With GGA-PBE, we obtain for HfZr₃N₄ in No. 221 an average volume per atom of 12.0 A^3/atom. With PET-OMat-S (machine-learned potential), we obtain for W2MoSi4Ge2 in C2 (remark: without LO-TO splitting) a highest-frequency Γ mode without LO–TO splitting of 397 1/cm. With r2SCAN meta-GGA, we obtain for 2H Cu₃Al martensite an average DOS within approximately ±0.2 eV of the Fermi level of 0.306 states/eV per atom. With GGA-PBEsol, we obtain for ScInN₂(001) in No. 141 (6.8 Å slab) a surface formation energy of 1.11 J m⁻². Calculations on the point defect Li_Na in Na₂MoO₄ in No. 141 (substitution level 1/8) with r2SCAN meta-GGA yield a unit-cell parameter a of 6.354 Å, a unit-cell parameter c of 8.968 Å, a ⟨dNN⟩ (dopant site, 6-fold coordination) of 2.265 Å and a per-atom volume change ΔV/V0 of -2.418 %. With optB88-vdW, we obtain for the (010) surface of PtNiCu2 in C2/m (6.6 Å film) an average DOS within approximately ±0.2 eV of the Fermi level of 0.944 states/eV per atom, a spin polarisation near the Fermi level of -24.88 % and a maximum spin magnetic moment on a single atom of 0.597 μ_B. With GGA-PBE, we obtain for AuCd-type MoPt(100) (9.0 Å slab) a surface formation energy of 2.27 J m⁻². With r2SCAN+rVV10, we obtain for a sheet of PbF4 in I4/mmm (3 layers) a VBM depth below vacuum of 11.21 eV. With GLLB-SC, we obtain for zincblende BeSe a harmonic mean of the directional hole effective masses of 0.385 m_0. Calculations on HfZrS2Se2 in Cm with PET-OMAD-S+D3(BJ) (machine-learned potential) yield an average volume per atom of 21.5 A^3/atom. With GGA-PBE, we obtain for Si₂CGe(11-20) in No. 156 (6.8 Å slab) (remark: doubtful: it includes the strain energy of another functional's geometry) a surface formation energy of 0.22 J m⁻². With DFT-LDA, we obtain for the (110) surface of Fe3Sn in Fm-3m (6.3 Å film) a magnetic moment of 1.79 μ_B/atom. With r2SCAN meta-GGA, we obtain for Ga₂SeS(110) in No. 31 (10.4 Å slab) a surface formation energy of 0.52 J m⁻². Calculations on the point defect Ga_Sn in CaSnF₆ in No. 148 (substitution level 1/4) with GGA-PBE (remark: doubtful) yield a substitution energy of 3.03 eV. Calculations on the (0001) surface of rhombohedral Sb in R-3m (18.4 Å film) with GGA-PBE yield a work function φ of 4.05 eV. In experiments on Sb (R-3m), the work function is 4.7 eV. Calculations on Sc₃AlN₄(010) in No. 12 (6.2 Å slab) with r2SCAN+D3(BJ) (remark: doubtful: it includes the strain energy of another functional's geometry) yield a surface formation energy of 3.01 J m⁻². With GGA-PBE, we obtain for a (100) film of GaAl3 (about 13 Å thick ({211} on the underlying cubic axes), with Si for the outermost Ga) a work function φ of 4.40 eV. With PET-OMat-S+D3(BJ) (machine-learned potential), we obtain for Ti₃VO₈ in No. 8 an incompressibility of 175 GPa. With GGA-PBE, we obtain for W substituting for Hf in HfTiSi4 in F222 (1 in 6) a unit-cell parameter a of 4.911 Å, a b of 8.433 Å, a unit-cell parameter c of 8.728 Å, a ⟨dNN⟩ (dopant site, 10-fold coordination) of 2.700 Å and a per-atom volume change ΔV/V0 of -1.730 %. Calculations on Mo₄S₅Te₃ in No. 156 with PBE0 yield a calculated widest gap in the density of states around EF of 0.618 eV and a calculated energy separation between the highest filled and lowest empty states of 0.618 eV. Calculations on tetragonal TiH₂(101) (7.6 Å slab) with r2SCAN meta-GGA yield a work function φ of 4.08 eV. Calculations on α-CsCl with PET-OMAD-S (machine-learned potential) yield an arithmetic mean of the Voigt and Reuss shear moduli of 10.53 GPa, an aggregate Young's modulus Y (VRH) of 26.44 GPa, an elastic stiffness coefficient c11 of 36.80 GPa, an elastic stiffness coefficient c12 of 8.64 GPa, an elastic stiffness coefficient c44 of 8.65 GPa and a Poisson's ratio (Voigt–Reuss–Hill average) of 0.256. When CsCl (Pm-3m) is measured, the shear modulus is 10.1 GPa (298 K, Hill average of single-crystal elastic constants, ultrasonic), the Young's modulus is 25 GPa (cubic, 293 K, polycrystal average from single-crystal data), the C11 is 36.44 GPa (single crystal, 298 K), the C12 is 9.2 GPa (cesium chloride), the C44 is 8.04 GPa (CsCl type, single crystal, 298 K, adiabatic) and the Poisson's ratio is 0.27 (cubic, 293 K, polycrystal average from single-crystal data). Calculations on the (110) surface of TiO₂(B) (10.6 Å slab) with DFT-LDA yield a surface formation energy of 0.86 J m⁻². In the lab, TiO2 (rutile, P42/mnm) shows a mean surface energy of 2.2 J/m² (calorimetry). Calculations on TiVW₂O₁₀ in No. 25 with GGA-PBE yield a magnetic moment of 0.05 μ_B/atom.